Relaxed structures from a DFT study of these cases:
- an N vacancy with added 2 H near the interface of Al2O3 on Al0.25Ga0.75N(0001)
- an N vacancy near the interface of Al2O3 on Al0.25Ga0.75N(0001)

They can include metastable forms and reference structures, such as a clean host or a free molecule. Learned potentials proposed many of the starting structures, and made any amorphous part.

A periodic cell (Al71Ga56H6N74O79, charge +3), relaxed in r2SCAN:
286
Lattice="11.4785 0 0 -0.4415 11.47 0 -0.3357 -0.4538 23.5157" pbc="T T T"
N 3.485 0.883 0.025
N 5.57 3.172 0.039
N 2.525 3.996 0.134
N 10.938 4.793 0.119
N 7.832 5.49 0.063
N 0.798 10.087 0.064
N 0.351 1.681 0.202
N 8.713 2.397 0.15
N 4.705 6.284 0.207
N 6.912 8.586 0.189
N 6.529 0.16 0.321
N 1.727 7.075 0.275
N 10.031 7.842 0.332
N 3.939 9.321 0.263
N 9.109 10.916 0.341
Al 5.17 1.454 0.725
Ga 2.174 2.176 0.723
Ga 10.464 3.004 0.74
Ga 7.342 3.716 0.678
Ga 4.319 4.459 0.763
Ga 1.209 5.252 0.799
Ga 9.557 5.997 0.804
Ga 6.532 6.757 0.777
Al 3.476 7.564 0.842
Ga 0.347 8.345 0.843
Ga 2.558 10.618 0.759
Ga 10.951 11.336 0.799
Al 8.277 0.718 0.875
Ga 8.657 9.088 0.898
Al 5.66 9.831 0.855
N 5.162 1.389 2.683
N 2.145 2.163 2.712
N 10.503 2.967 2.7
N 7.391 3.723 2.684
N 4.308 4.487 2.727
N 6.514 6.792 2.736
N 3.388 7.55 2.732
N 5.654 9.886 2.745
N 2.545 10.664 2.733
N 10.939 11.366 2.747
N 8.234 0.681 2.757
N 1.228 5.299 2.756
N 9.601 6.007 2.762
N 0.384 8.298 2.789
N 8.715 9.086 2.817
Al 6.502 0.175 3.316
Al 3.436 0.926 3.324
Ga 0.346 1.694 3.325
Ga 8.725 2.473 3.338
Ga 5.635 3.197 3.296
Ga 2.539 3.98 3.317
Ga 7.823 5.498 3.345
Ga 4.747 6.278 3.338
Ga 3.866 9.35 3.321
Ga 10.939 4.742 3.364
Al 1.672 7.038 3.36
Ga 10.057 7.799 3.363
Ga 6.945 8.57 3.39
Ga 0.792 10.104 3.37
Ga 9.152 10.885 3.372
N 6.527 0.168 5.227
N 3.401 0.889 5.293
N 0.292 1.716 5.3
N 8.775 2.472 5.311
N 5.646 3.222 5.271
N 2.539 3.984 5.288
N 10.921 4.699 5.337
N 7.805 5.541 5.31
N 4.792 6.305 5.308
N 1.659 7.028 5.268
N 10.024 7.83 5.324
N 6.983 8.554 5.35
N 3.842 9.368 5.288
N 0.808 10.113 5.33
N 9.164 10.832 5.337
Ga 5.217 1.439 5.824
Ga 11.375 -0.09 5.924
Ga 8.29 0.677 5.901
Ga 2.058 2.217 5.856
Al 10.49 2.958 5.929
Ga 7.419 3.737 5.898
Ga 4.317 4.506 5.868
Ga 1.209 5.253 5.929
Ga 9.599 6.02 5.896
Al 6.526 6.802 5.894
Ga 3.425 7.562 5.888
Ga 0.33 8.309 5.903
Al 8.727 9.077 5.908
Ga 5.637 9.856 5.879
Al 2.536 10.582 5.852
N 5.187 1.454 7.834
N 4.268 4.486 7.829
N 6.528 6.809 7.795
N 8.746 9.092 7.817
N 5.589 9.879 7.839
N 2.556 10.578 7.805
N -0.067 -0.055 7.898
N 8.281 0.704 7.88
N 2.048 2.224 7.916
N 10.497 2.897 7.855
N 7.439 3.7 7.869
N 1.251 5.211 7.926
N 9.615 6.004 7.85
N 3.432 7.612 7.856
N 0.339 8.3 7.863
Ga 3.4 0.925 8.037
Al 8.746 2.447 8.445
Ga 5.637 3.253 8.411
Ga 7.84 5.53 8.445
Ga 4.76 6.292 8.392
Ga 6.959 8.619 8.425
Al 3.881 9.357 8.417
Ga 6.511 0.176 8.462
Al 0.312 1.675 8.514
Al 2.576 3.969 8.459
Ga 10.9 4.716 8.484
Ga 1.673 7.045 8.468
Ga 10.046 7.782 8.478
Ga 0.765 10.076 8.477
Ga 9.186 10.873 8.468
N 8.767 2.463 10.344
N 4.769 6.263 10.33
N 3.881 9.404 10.315
N 6.452 0.197 10.446
N 5.615 3.295 10.365
N 2.661 3.945 10.388
N 7.808 5.56 10.408
N 10.041 7.751 10.434
N 6.92 8.721 10.372
N 0.804 10.018 10.447
N 9.216 10.874 10.428
N 0.291 1.664 10.481
N 10.868 4.694 10.467
N 1.694 7.029 10.456
H 3.097 0.751 10.895
Ga 7.442 3.762 10.913
Ga 1.215 5.215 10.876
Ga 3.502 7.562 10.927
Al 10.436 2.943 11.043
Al 4.381 4.563 11.002
Ga 6.501 6.885 10.951
Ga 8.736 9.099 10.991
Al 5.589 9.913 11.031
Al 2.492 10.363 11.046
Ga 8.334 0.673 11.06
Ga 1.942 2.335 11.129
Ga 0.298 8.214 11.121
Ga -0.076 -0.202 11.175
Ga 5.481 1.614 11.161
Ga 9.534 6.014 11.176
H 8.251 0.652 12.592
O 7.284 3.311 12.73
O 1.156 5.019 12.699
O 6.558 7.398 12.712
O 4.727 1.997 12.81
O 4.714 4.779 12.769
O 3.825 7.588 12.765
O 9.056 8.949 12.811
O 5.302 10.032 12.776
O 2.605 10.129 12.83
O 10.375 2.988 12.86
O 1.819 2.487 12.986
O 8.966 6.103 13.001
O 0.234 7.873 13.025
H 2.722 9.166 13.017
O -0.241 10.727 12.971
Al 8.129 7.645 13.553
Al 5.663 3.402 13.674
Al 0.437 3.651 13.704
Al 5.338 8.376 13.733
Al 8.735 2.854 13.751
Al 3.987 6.113 13.774
Al 0.83 6.382 13.791
Al 3.272 2.151 13.94
Al 10.526 9.126 13.977
Al 4.115 10.826 13.963
Al 0.967 11.116 14.263
O 3.042 0.462 14.461
O 8.677 1.281 14.612
O -0.375 5.307 14.553
O 2.416 6.191 14.621
O 4.125 3.452 14.832
Al 9.32 5.705 14.802
O 6.965 8.591 14.753
O 5.097 6.831 14.894
O 4.252 9.354 14.918
O 5.492 0.494 14.976
O 9.003 3.957 15.044
O 9.616 7.608 14.964
O 0.409 0.793 15.142
O 6.682 2.923 15.098
O 0.695 9.579 15.118
O 9.464 10.204 15.108
Al 10.124 0.456 15.321
O 0.852 3.351 15.409
Al 7.088 1.125 15.498
O 7.507 5.864 15.503
Al 8.008 9.551 15.861
Al 6.509 7.247 16.022
Al 7.494 4.157 16.201
Al -0.117 4.767 16.342
Al 2.371 6.366 16.401
O 7.297 11.034 16.437
Al 4.754 0.787 16.618
Al 0.522 1.962 16.608
Al 4.331 3.852 16.579
Al 4.043 9.043 16.618
O 2.535 8.11 16.718
O 10.265 1.337 16.808
O 9.745 5.696 16.785
O 0.718 6.233 16.759
Al 0.972 9.057 16.786
Al 9.65 7.473 16.928
O 7.985 8.159 16.965
O 3.833 2.218 17.116
O 6.316 1.414 17.165
O 5.91 4.421 17.212
O 3.236 5.093 17.25
O 5.32 7.942 17.235
O 10.777 8.8 17.302
O 4.012 10.678 17.36
O -0.19 3.448 17.57
O 8.49 3.731 17.675
Al 7.279 0.271 18.021
O 1.531 1.322 17.984
Al 9.612 2.428 18.016
O 1.567 9.793 18.34
Al 9.063 5.271 18.577
O 8.534 1.152 18.747
Al 3.252 2.23 18.83
O 9.711 7.109 18.848
Al 5.07 7.573 18.963
Al 10.276 9.237 18.981
Al 1.543 -0.094 19.095
Al 5.875 4.54 19.053
O 5.935 10.707 19.127
O 2.106 3.599 19.194
O 8.675 10.041 19.179
O -0.617 10.936 19.183
Al 2.915 5.225 19.255
O 4.63 5.91 19.276
O 1.668 6.561 19.318
O 3.747 8.735 19.257
Al 4.122 10.566 19.299
Al 0.291 3.407 19.365
O 3.412 0.517 19.47
O 10.613 2.083 19.505
O 4.775 3.176 19.505
O 10.631 4.86 19.495
Al 1.943 8.364 19.524
Al 9.901 0.426 19.617
O 7.508 5.132 19.57
Al -0.197 6.586 19.709
Al 7.13 9.579 19.743
O 6.504 7.995 19.812
O 0.113 8.431 19.942
O 1.591 -0.356 21.016
O 6.701 1.977 21.214
O 0.55 3.567 21.227
O 3.031 5.044 21.171
O 3.984 10.523 21.215
O 9.316 0.529 21.322
O 2.043 8.573 21.341
O 3.389 2.204 21.421
Al 5.217 2.84 21.416
O 5.774 4.665 21.406
O 8.922 3.763 21.464
Al 7.575 5.04 21.511
O 10.809 6.295 21.465
O 7.246 9.66 21.506
Al 3.171 0.376 21.569
O 8.012 6.832 21.607
O 4.814 7.548 21.589
O 10.017 9.197 21.613
Al 0.471 9.512 21.631
Al 10.576 4.471 21.726
Al 8.32 2.033 21.769
Al 2.234 3.562 21.773
Al 6.619 7.979 21.765
Al 4.458 5.803 21.859
Al 3.66 8.905 21.917
Al 9.615 7.46 22.022
Al 8.748 10.392 22.043
H 0.01 1.205 22.695
H 6.22 -0.308 22.81
H 1.357 6.642 22.77

A periodic cell (Al71Ga56H6N74O79, net moment 1 μB), relaxed in r2SCAN:
286
Lattice="11.4785 0 0 -0.4415 11.47 0 -0.3357 -0.4538 23.5157" pbc="T T T"
N 3.489 0.883 0.012
N 5.575 3.175 0.032
N 8.718 2.397 0.146
N 2.526 3.998 0.121
N 10.944 4.796 0.108
N 7.839 5.493 0.064
N 0.797 10.088 0.055
N 0.352 1.681 0.187
N 4.711 6.288 0.194
N 6.919 8.59 0.182
N 6.534 0.162 0.309
N 1.734 7.078 0.267
N 10.036 7.843 0.326
N 3.946 9.326 0.251
N 9.108 10.918 0.326
Al 5.173 1.455 0.72
Ga 2.178 2.176 0.715
Ga 10.471 3.006 0.738
Ga 7.346 3.717 0.683
Ga 4.321 4.462 0.758
Ga 1.215 5.253 0.796
Ga 9.567 5.998 0.807
Ga 6.536 6.761 0.777
Al 3.485 7.567 0.836
Ga 0.352 8.347 0.842
Ga 2.562 10.62 0.751
Ga 10.951 11.337 0.794
Al 8.28 0.718 0.876
Ga 8.663 9.089 0.899
Al 5.665 9.834 0.853
N 5.171 1.385 2.664
N 2.15 2.163 2.69
N 10.511 2.966 2.692
N 7.395 3.72 2.682
N 4.316 4.483 2.716
N 1.235 5.3 2.748
N 6.521 6.791 2.733
N 3.396 7.547 2.722
N 5.663 9.886 2.737
N 2.551 10.659 2.712
N 10.945 11.365 2.734
N 8.239 0.678 2.754
N 9.608 6.007 2.76
N 0.392 8.296 2.782
N 8.723 9.084 2.814
Al 6.504 0.175 3.331
Al 3.442 0.924 3.321
Ga 0.358 1.692 3.334
Ga 8.732 2.471 3.347
Ga 5.637 3.186 3.312
Ga 2.547 3.974 3.326
Ga 4.751 6.273 3.347
Ga 3.873 9.351 3.328
Ga 10.948 4.74 3.372
Ga 7.829 5.494 3.355
Al 1.681 7.038 3.367
Ga 10.068 7.799 3.376
Ga 6.951 8.571 3.401
Ga 0.801 10.106 3.376
Ga 9.163 10.886 3.385
N 6.53 0.164 5.231
N 3.408 0.883 5.237
N 0.305 1.712 5.288
N 8.784 2.47 5.307
N 5.647 3.201 5.272
N 2.549 3.977 5.275
N 10.931 4.697 5.332
N 7.813 5.53 5.311
N 4.8 6.296 5.306
N 1.668 7.028 5.266
N 10.039 7.826 5.328
N 3.854 9.364 5.274
N 0.821 10.113 5.317
N 9.179 10.828 5.339
N 6.994 8.548 5.353
Ga -0.079 -0.09 5.948
Ga 8.295 0.671 5.916
Ga 5.185 1.413 5.88
Ga 2.089 2.193 5.9
Al 10.506 2.95 5.937
Ga 7.414 3.72 5.918
Ga 4.322 4.489 5.888
Ga 1.226 5.246 5.941
Ga 9.608 6.015 5.915
Al 6.534 6.793 5.906
Ga 3.436 7.564 5.905
Ga 0.35 8.318 5.93
Al 8.74 9.075 5.923
Ga 5.64 9.855 5.907
Al 2.554 10.6 5.873
N 5.172 1.412 7.839
N 10.504 2.899 7.847
N 4.279 4.465 7.835
N 6.541 6.791 7.794
N 8.765 9.086 7.82
N 2.577 10.543 7.753
N -0.031 -0.057 7.91
N 8.309 0.696 7.874
N 2.049 2.233 7.857
N 7.434 3.68 7.877
N 1.259 5.216 7.918
N 9.621 6.001 7.86
N 3.448 7.598 7.859
N 0.356 8.308 7.883
N 5.6 9.861 7.859
Ga 3.373 0.881 8.358
Ga 5.625 3.194 8.45
Ga 4.768 6.271 8.409
Ga 6.976 8.601 8.438
Ga 6.533 0.175 8.499
Al 0.343 1.69 8.536
Al 8.761 2.44 8.459
Al 2.572 3.947 8.475
Ga 10.915 4.711 8.498
Ga 7.844 5.506 8.465
Ga 1.69 7.042 8.496
Ga 10.068 7.782 8.501
Al 3.87 9.354 8.453
Ga 0.836 10.088 8.526
Ga 9.222 10.871 8.486
H 3.012 0.832 9.924
N 8.79 2.471 10.344
N 4.784 6.236 10.33
N 5.592 3.194 10.401
N 2.645 3.966 10.389
N 7.817 5.518 10.418
N 6.958 8.674 10.374
N 3.884 9.379 10.354
N 9.279 10.856 10.429
N 6.594 0.172 10.457
N 0.279 1.697 10.486
N 10.882 4.702 10.47
N 1.705 7.03 10.471
N 10.082 7.754 10.451
N 0.914 10.063 10.505
Ga 7.414 3.701 10.921
Ga 1.238 5.202 10.886
Al 4.375 4.519 10.994
Ga 6.51 6.845 10.962
Ga 3.515 7.555 10.966
Ga 8.768 9.098 10.994
Al 5.626 9.896 10.99
Ga 8.383 0.666 11.053
Al 10.461 2.948 11.052
Ga 0.358 8.26 11.14
Ga -0.013 -0.169 11.183
Ga 5.332 1.459 11.205
Ga 2.052 2.222 11.176
Ga 9.55 6.005 11.172
Al 2.611 10.501 11.204
H 4.222 0.311 11.327
H 8.42 0.703 12.589
O 4.751 4.781 12.743
O 1.144 5.056 12.717
O 6.601 7.332 12.727
O 5.331 9.889 12.729
O 7.341 3.371 12.764
O 3.865 7.46 12.78
O 9.067 8.966 12.822
O 4.77 2.089 12.937
O 10.401 3.02 12.879
O 9.011 6.112 13.007
O 0.234 7.914 13.048
O 2.552 10.689 12.988
O -0.248 10.752 12.996
O 1.834 2.546 13.103
Al 8.159 7.65 13.556
Al 5.706 3.455 13.668
Al 0.479 3.656 13.719
Al 5.318 8.27 13.697
Al 8.773 2.861 13.756
Al 3.972 6.014 13.822
Al 0.832 6.42 13.793
Al 4.171 10.714 13.846
Al 10.57 9.218 13.944
Al 3.309 2.245 14.026
Al 1.132 11.17 14.211
O 8.679 1.294 14.632
O -0.359 5.365 14.606
O 2.389 6.192 14.676
O 5.55 0.384 14.824
Al 9.33 5.71 14.799
O 6.964 8.558 14.756
O 4.133 3.648 14.866
O 5.102 6.762 14.919
O 4.252 9.287 14.877
O 3.097 0.738 14.998
O 9.599 7.601 14.992
O 0.43 0.81 15.088
O 6.674 2.934 15.117
O 9.031 3.958 15.069
O 0.732 9.663 15.139
O 9.464 10.202 15.118
Al 10.156 0.456 15.276
Al 7.037 1.097 15.446
O 0.824 3.385 15.45
O 7.521 5.852 15.523
Al 7.993 9.55 15.848
Al 6.504 7.233 16.014
Al 7.5 4.151 16.205
Al 4.503 0.768 16.355
Al -0.133 4.753 16.364
Al 2.334 6.366 16.445
O 7.268 11.021 16.421
Al 0.536 1.943 16.572
Al 4.35 3.904 16.614
Al 4.023 9.033 16.568
O 2.501 8.115 16.748
O 10.292 1.292 16.799
O 9.734 5.699 16.832
Al 0.977 9.131 16.787
O 0.718 6.16 16.906
Al 9.642 7.483 16.913
O 6.139 1.346 17.046
O 7.979 8.174 16.985
O 3.812 2.295 17.127
O 5.302 7.944 17.226
O 5.931 4.455 17.255
O 3.257 5.143 17.319
O 10.795 8.791 17.31
O 3.939 10.671 17.295
O -0.232 3.42 17.584
O 8.479 3.713 17.688
Al 7.153 0.3 17.942
O 1.505 1.339 18.004
Al 9.598 2.395 17.976
O 1.563 9.822 18.372
Al 9.07 5.26 18.576
O 8.471 1.119 18.67
Al 3.256 2.244 18.807
O 9.719 7.127 18.877
Al 5.061 7.585 18.949
Al 10.264 9.212 18.986
Al 1.51 -0.073 19.11
Al 5.884 4.556 19.08
O 5.889 10.71 19.09
O 2.094 3.599 19.218
O 8.668 10.028 19.209
Al 4.073 10.579 19.214
O -0.643 10.928 19.188
Al 2.913 5.229 19.257
O 4.639 5.927 19.331
O 3.737 8.738 19.26
Al 0.267 3.364 19.354
O 1.68 6.571 19.37
O 3.392 0.537 19.471
O 10.546 2.062 19.503
O 4.777 3.195 19.53
O 10.631 4.85 19.522
Al 1.941 8.376 19.526
Al 9.834 0.392 19.57
O 7.523 5.136 19.588
Al -0.185 6.583 19.701
Al 7.095 9.607 19.722
O 6.494 8.01 19.803
O 0.116 8.439 19.956
O 1.574 -0.338 21.022
O 6.702 1.987 21.212
O 0.537 3.524 21.228
O 3.028 5.042 21.181
O 3.976 10.534 21.189
O 9.28 0.523 21.295
O 2.044 8.594 21.345
O 3.395 2.205 21.432
Al 5.215 2.846 21.417
O 5.785 4.673 21.414
Al 3.175 0.379 21.549
O 8.921 3.765 21.472
Al 7.582 5.046 21.52
O 10.819 6.298 21.467
O 7.217 9.678 21.494
O 8.012 6.843 21.607
O 4.816 7.562 21.594
O 10.006 9.197 21.614
Al 0.466 9.519 21.624
Al 10.581 4.47 21.705
Al 8.321 2.035 21.765
Al 2.229 3.554 21.756
Al 4.461 5.813 21.84
Al 6.617 7.991 21.753
Al 3.666 8.925 21.902
Al 9.62 7.461 22.016
Al 8.731 10.391 22.025
H 0.012 1.207 22.68
H 6.228 -0.309 22.799
H 1.361 6.645 22.762

A periodic cell (Al71Ga56H6N74O79, net moment 1 μB), relaxed in r2SCAN:
286
Lattice="11.4785 0 0 -0.4415 11.47 0 -0.3357 -0.4538 23.5157" pbc="T T T"
N 3.506 0.886 0.013
N 5.594 3.176 0.02
N 8.742 2.399 0.138
N 2.536 3.997 0.114
N 10.971 4.791 0.13
N 7.863 5.494 0.053
N 0.813 10.091 0.051
N 0.373 1.679 0.187
N 4.732 6.291 0.172
N 6.94 8.595 0.173
N 3.963 9.332 0.243
N 6.554 0.162 0.301
N 1.754 7.077 0.265
N 10.064 7.841 0.31
N 9.132 10.924 0.308
Al 5.193 1.453 0.719
Ga 2.196 2.176 0.724
Ga 7.367 3.716 0.68
Ga 4.335 4.466 0.748
Ga 10.495 2.996 0.753
Ga 1.244 5.253 0.817
Ga 9.589 6.002 0.812
Ga 6.554 6.762 0.767
Al 3.508 7.569 0.83
Ga 0.376 8.348 0.844
Al 5.683 9.832 0.85
Ga 2.579 10.62 0.755
Ga 10.972 11.336 0.8
Al 8.303 0.716 0.868
Ga 8.689 9.091 0.886
N 8.271 0.666 2.741
N 5.199 1.376 2.656
N 2.177 2.152 2.691
N 10.543 2.952 2.699
N 7.424 3.711 2.667
N 4.335 4.475 2.704
N 6.545 6.777 2.719
N 3.421 7.539 2.716
N 5.686 9.869 2.729
N 2.575 10.65 2.708
N 10.976 11.354 2.738
N 1.265 5.287 2.76
N 9.636 5.997 2.757
N 0.421 8.288 2.782
N 8.752 9.071 2.799
Al 6.535 0.158 3.319
Al 3.469 0.912 3.324
Ga 8.76 2.458 3.342
Ga 5.663 3.182 3.3
Ga 2.575 3.955 3.344
Ga 4.775 6.263 3.346
Ga 3.894 9.342 3.334
Ga 0.394 1.678 3.355
Ga 10.975 4.729 3.381
Ga 7.856 5.483 3.351
Al 1.71 7.027 3.375
Ga 10.098 7.789 3.38
Ga 6.98 8.556 3.392
Ga 0.835 10.096 3.392
Ga 9.194 10.87 3.381
N 6.573 0.128 5.207
N 3.445 0.863 5.23
N 5.68 3.193 5.247
N 0.352 1.69 5.309
N 8.82 2.449 5.293
N 2.576 3.939 5.294
N 10.962 4.676 5.338
N 7.847 5.508 5.301
N 4.825 6.277 5.303
N 1.699 7.003 5.272
N 10.075 7.804 5.328
N 7.029 8.516 5.339
N 3.874 9.349 5.278
N 0.867 10.095 5.334
N 9.219 10.797 5.327
Ga 5.231 1.393 5.845
Ga 8.337 0.645 5.892
Al 10.54 2.925 5.942
Ga 7.447 3.697 5.908
Ga 4.35 4.465 5.892
Ga 9.638 5.992 5.921
Al 6.564 6.762 5.903
Ga 3.464 7.548 5.915
Ga 0.386 8.297 5.941
Al 8.772 9.048 5.921
Ga 5.668 9.818 5.89
Al 2.598 10.602 5.916
Ga 2.145 2.146 5.956
Ga 1.26 5.219 5.955
Ga -0.487 11.354 5.958
N 8.374 0.66 7.836
N 5.28 1.389 7.755
N 10.536 2.866 7.848
N 4.298 4.432 7.837
N 6.57 6.739 7.789
N 8.794 9.046 7.815
N 5.627 9.792 7.831
N 2.629 10.556 7.806
N -0.001 -0.096 7.914
N 2.116 2.159 7.931
N 7.476 3.651 7.86
N 1.292 5.178 7.934
N 9.651 5.971 7.865
N 3.472 7.574 7.867
N 0.393 8.282 7.893
Ga 6.602 0.107 8.41
Ga 5.665 3.161 8.424
Ga 4.79 6.24 8.41
Ga 7.006 8.545 8.428
Al 0.373 1.65 8.539
Al 8.785 2.401 8.451
Al 2.599 3.897 8.495
Ga 10.943 4.675 8.5
Ga 7.875 5.46 8.475
Ga 1.721 7.011 8.511
Ga 10.102 7.751 8.505
Al 3.896 9.329 8.478
Ga 0.884 10.069 8.534
Ga 9.253 10.832 8.482
Ga 3.542 0.866 8.564
N 6.626 0.039 10.335
N 8.766 2.415 10.342
N 4.786 6.192 10.325
N 5.571 3.112 10.375
N 2.634 3.902 10.423
N 7.831 5.43 10.432
N 6.988 8.575 10.363
N 3.889 9.352 10.392
N 9.281 10.81 10.426
N 0.236 1.668 10.474
N 10.893 4.654 10.472
N 1.724 6.995 10.488
N 10.107 7.705 10.46
N 0.937 10.037 10.511
Ga 5.039 1.173 10.714
Ga 7.354 3.599 10.919
Ga 1.239 5.182 10.909
Al 5.667 9.812 10.948
Ga 8.334 0.603 11.027
Al 10.423 2.91 11.042
Al 4.389 4.458 10.969
Ga 6.526 6.76 10.958
Ga 3.533 7.514 11.018
Ga 8.783 9.048 10.982
Ga 0.382 8.238 11.145
Ga -0.011 -0.203 11.157
Ga 1.928 2.258 11.212
Ga 9.56 5.949 11.167
Al 2.628 10.57 11.214
H 2.565 0.836 11.429
H 8.375 0.634 12.567
O 4.745 4.758 12.699
O 1.054 5.102 12.744
O 6.652 7.202 12.735
O 5.432 9.726 12.697
O 7.248 3.312 12.784
O 3.875 7.337 12.829
O 9.085 8.936 12.819
O 10.334 3.028 12.884
O 1.694 2.609 13.027
O 9.087 6.065 13.036
O -0.205 10.744 12.971
O 2.641 10.672 13.036
O 0.225 7.926 13.078
O 4.379 2.251 13.303
Al 8.197 7.604 13.547
H 4.746 1.408 13.642
Al 8.713 2.859 13.723
Al 5.618 3.512 13.666
Al 0.405 3.684 13.725
Al 5.348 8.108 13.684
Al 0.781 6.436 13.843
Al 4.274 10.538 13.753
Al 3.928 5.864 13.941
Al 10.59 9.255 13.917
Al 1.591 -0.244 14.208
Al 2.828 2.603 14.428
O 8.583 1.31 14.628
O 5.441 0.4 14.688
O -0.338 5.219 14.721
O 2.314 6.275 14.727
O 6.99 8.495 14.731
Al 9.303 5.669 14.836
O 3.965 4.105 14.923
O 4.342 9.219 14.879
O 0.34 0.86 14.982
O 5.112 6.7 14.953
O 9.638 7.558 15.012
O 2.912 0.894 15.139
O 8.934 3.927 15.065
O 9.437 10.215 15.083
Al 10.094 0.477 15.235
O 6.491 2.972 15.158
O 0.729 9.738 15.156
O 1.277 3.257 15.336
Al 6.938 1.096 15.394
O 7.524 5.853 15.553
Al 7.966 9.548 15.8
Al 6.501 7.229 16.03
Al 7.431 4.157 16.213
Al 4.379 0.812 16.312
O 7.181 11.005 16.341
Al 0.589 1.933 16.496
Al -0.18 4.937 16.513
Al 2.311 6.47 16.478
Al 4.042 9.057 16.563
Al 4.335 4.087 16.656
O 10.3 1.312 16.752
O 2.499 8.2 16.759
Al 0.969 9.2 16.799
O 9.7 5.734 16.85
Al 9.637 7.536 16.918
O 6.054 1.304 16.984
O 0.678 6.34 16.953
O 7.974 8.21 16.978
O 3.812 2.434 17.069
O 5.301 7.954 17.239
O 5.925 4.542 17.317
O 10.779 8.858 17.314
O 3.905 10.703 17.254
O -0.152 3.438 17.423
O 3.22 5.276 17.397
O 8.465 3.739 17.672
Al 7.107 0.286 17.878
Al 9.557 2.398 17.897
O 1.507 1.36 17.972
O 1.559 9.865 18.394
O 8.441 1.113 18.583
Al 9.05 5.287 18.584
Al 3.277 2.295 18.773
O 9.709 7.167 18.874
Al 5.059 7.61 18.964
Al 10.261 9.252 18.998
Al 1.51 -0.028 19.113
O 5.87 10.716 19.057
O 2.098 3.629 19.193
Al 5.884 4.589 19.152
O 8.661 10.065 19.198
Al 4.051 10.608 19.19
O -0.647 10.974 19.196
Al 0.274 3.385 19.284
Al 2.902 5.274 19.29
O 3.734 8.766 19.253
O 3.397 0.584 19.433
O 10.516 2.116 19.404
O 10.683 4.885 19.37
O 4.639 5.96 19.399
O 1.679 6.607 19.396
Al 9.81 0.426 19.524
O 4.78 3.207 19.53
Al 1.939 8.411 19.531
O 7.542 5.152 19.61
Al -0.185 6.607 19.675
Al 7.089 9.637 19.713
O 6.505 8.033 19.799
O 0.115 8.463 19.954
O 1.581 -0.304 21.021
O 6.726 2.017 21.198
O 0.531 3.53 21.185
O 3.021 5.051 21.19
O 3.972 10.564 21.169
O 9.291 0.553 21.259
O 2.05 8.627 21.344
O 3.401 2.218 21.434
Al 5.225 2.847 21.431
O 5.801 4.681 21.391
O 10.796 6.266 21.426
O 8.958 3.779 21.461
Al 7.607 5.06 21.535
O 7.221 9.709 21.484
Al 3.18 0.401 21.561
O 8.019 6.862 21.604
O 4.826 7.591 21.588
O 10.011 9.209 21.599
Al 0.474 9.545 21.627
Al 6.63 8.015 21.749
Al 8.34 2.054 21.764
Al 2.224 3.558 21.752
Al 10.606 4.458 21.759
Al 4.472 5.834 21.813
Al 3.675 8.953 21.897
Al 9.634 7.465 22.001
Al 8.746 10.417 22.005
H 0.034 1.201 22.681
H 6.25 -0.312 22.792
H 1.385 6.635 22.759
